DFT results

With HSE06 on r2SCAN geometries, we obtain for Hg-doped InSb (F-43m, 4.5×10²⁰ cm⁻³, 3.12% of In sites substituted) (ordered doping with neutral centers, lattice parameters constrained to undoped r2SCAN+rVV10 values, excluding spin-orbit coupling) (remark: not checked against measurements) a ratio of free-hole concentration to dopant concentration of 1 and a calculated band gap of the pristine host of 0.317 eV. Calculations on 2H-MoSe2 (P63/mmc) with Sb on 6.25% of the Se sites (2.0×10²¹ cm⁻³) (bulk layered crystal, periodic array of neutral dopants, at the undoped r2SCAN+rVV10 lattice, no spin-orbit coupling) with r2SCAN on r2SCAN+rVV10 geometries (remark: not checked against measurements) yield a ratio of free-hole concentration to dopant concentration of 1. Calculations on Mg-doped InAlP2 (P-4m2, 3.12% of Al sites substituted, 3.4×10²⁰ cm⁻³) (ordered alloy phase, periodic dopants in the neutral charge state, undoped r2SCAN lattice vectors, spin-orbit effects omitted) with r2SCAN (remark: not checked against measurements) yield a ratio of free-hole concentration to dopant concentration of 1. Calculations on Ge:Cd (Fd-3m, 3.12 at.% substitutional, N_Cd = 1.4×10²¹ cm⁻³) (periodic neutral impurities, r2SCAN lattice of the undoped host, spin-orbit coupling neglected, conduction band minimum taken at the L point) with TASK on r2SCAN geometries (remark: not checked against measurements) yield a ratio of free-hole concentration to dopant concentration of 2. Calculations on GaSb:Be (F-43m, [Be] = 1.1×10²¹ cm⁻³, 6.25% of the Ga sublattice) (ordered doping with neutral centers, lattice parameters constrained to undoped r2SCAN+rVV10 values, excluding spin-orbit coupling) with r2SCAN (remark: not checked against measurements) yield a ratio of free-hole concentration to dopant concentration of 1. With LAK on r2SCAN geometries, we obtain for cubic BN (F-43m) with C on 6.25% of the N sites (5.3×10²¹ cm⁻³) (periodic array of neutral dopants, at the undoped r2SCAN lattice, no spin-orbit coupling) (remark: not checked against measurements) a ratio of free-hole concentration to dopant concentration of 1. With r2SCAN, we obtain for BAs:Cd (F-43m, [Cd] = 2.3×10²¹ cm⁻³, 6.25% of the B sublattice) (periodic dopants in charge state q = 0, undoped lattice parameters from r2SCAN, w/o SOC) (remark: not checked against measurements; one dopant per cell can't show mixed charge states) a ratio of free-hole concentration to dopant concentration of 1. With r2SCAN, we obtain for Ca-doped InAs (F-43m, 2.8×10²⁰ cm⁻³, 1.56% of In sites substituted) (ordered doping with neutral centers, lattice parameters constrained to undoped r2SCAN+rVV10 values, excluding spin-orbit coupling) (remark: not checked against measurements) a ratio of free-hole concentration to dopant concentration of 1. Calculations on AlSb:Si (F-43m, [Si] = 1.1×10²¹ cm⁻³, 6.25% of the Sb sublattice) (ordered doping with neutral centers, lattice parameters constrained to undoped r2SCAN+rVV10 values, excluding spin-orbit coupling) with r2SCAN (remark: not checked against measurements) yield a ratio of free-hole concentration to dopant concentration of 1. Calculations on γ-InSe (R3m) with P on 3.12% of the Se sites (5.3×10²⁰ cm⁻³) (bulk layered crystal, periodic array of neutral dopants, site beside 3 In (in its layer's lower half, along z), at the undoped r2SCAN+rVV10 lattice, site symmetry 3m, no spin-orbit coupling) with HSE06 on r2SCAN+rVV10 geometries (remark: not checked against measurements; another form is close in energy, and other methods may prefer it) yield a ratio of free-hole concentration to dopant concentration of 1. Calculations on heavily vanadium-doped germanium (Fd-3m, 3.12% of sites substituted, 1.4×10²¹ cm⁻³) (periodic neutral impurities, r2SCAN lattice of the undoped host, spin-orbit coupling neglected, conduction band minimum taken at the L point) with r2SCAN (remark: not checked against measurements) yield a ratio of free-hole concentration to dopant concentration of 1. With HSE06 on r2SCAN geometries, we obtain for BAs:Be (F-43m, [Be] = 1.1×10²¹ cm⁻³, 3.12% of the B sublattice) (periodic dopants in charge state q = 0, undoped lattice parameters from r2SCAN, w/o SOC) (remark: not checked against measurements) a ratio of free-hole concentration to dopant concentration of 1 and a calculated band gap of the pristine host of 1.820 eV. With r2SCAN, we obtain for C-doped BP (F-43m, 6.7×10²⁰ cm⁻³, 1.56% of P sites substituted) (periodic dopants in charge state q = 0, undoped lattice parameters from r2SCAN, w/o SOC) (remark: not checked against measurements) a ratio of free-hole concentration to dopant concentration of 1.